Computed values

compound  space group  system  functional  solution energy of La on the Hf site [eV]  enthalpy of solution of La substituting for Hf at the solubility limit [eV]  volume change per La atom substituting for Hf [Å3]
HfN4Ti2  Cmcm  La at infinite dilution  r2SCAN meta-GGA  -1.04  2.88  11.1